First-principles data

formula	symmetry	case	theory	result
ordered MgTe$_{0.8}$S$_{0.2}$	I-4m2, No. 119	-	r2SCAN+rVV10	minimum magnesium–sulfur bond distance d$_{min}$ 2.51 Å; minimum magnesium–tellurium bond distance d$_{min}$ 2.77 Å
Rb$_{3}$BAs$_{2}$	C2/c, No. 15	-	r2SCAN+rVV10 and r2SCAN	ν of the strongest IR band 994 cm⁻¹; infrared intensity I$_{IR}$ of the strongest IR-active phonon 1406 km/mol; combined IR intensity of all vibrational modes 1817 km/mol; max. polar LO freq. 1025 cm⁻¹
La$_{2}$ScAlO$_{6}$	P2$_{1}$/c, No. 14	T/K = 300	r²SCAN	κ$_{L}$,a 5.2 W/(m K); κ$_{L}$,b 4.9 W/(m K); κ$_{ph}$ ∥ c 4.5 W/(m K)
LaNbO$_{3}$(TeO$_{3}$)	P-1, No. 2	-	r²SCAN	hole Fröhlich coupling constant 6.37; average LO phonon energy 63 meV